First-principles data

tetragonal ThBi$_3$O$_4$F$_5$ [P4]
functional: DFT-HSE06
calculated band gap: 4.2 eV